DFT results

gadolinium tantalate [P2/c, No. 13], Ti(Ta) center, 1 of 4 replaced by r2SCAN => substitution energy 2.48 eV
hexagonal lanthana, Ge(O) center (6-fold site), 1 of 18 replaced by HSE06 => substitution energy 8.23 eV
AgMg4Y5 [P4/mmm, No. 123], Hf(Y) center (site 3 of 3), 1 of 20 replaced by GAM (remark: doubtful: it includes the strain energy of another functional's geometry) => substitution energy 1.20 eV
cubic perovskite BaMoO3, Te(Mo) center, 1 of 8 replaced by optPBE-vdW (remark: doubtful: it includes the strain energy of another functional's geometry) => substitution energy 4.98 eV
GaTi6Zn [Pm-3, No. 200], Al(Ga) center, 1 of 4 replaced by r2SCAN+SOC => substitution energy 0.46 eV
ordered Cd0.5Zn0.5SiP2 [I-4, No. 82], Hg(Cd) center, 1 of 5 replaced by r2SCAN+D4 => substitution energy 0.60 eV
B2V2Zr [I4/mmm, No. 139], Nb(V) center, 1 of 10 replaced by N12 => substitution energy 0.66 eV
Al4C6HfZr2 [R3m, No. 160], Cd(Al) center (site 2 of 4), 1 of 16 replaced by r2SCAN+SOC (remark: doubtful: it includes the strain energy of another functional's geometry) => substitution energy 3.41 eV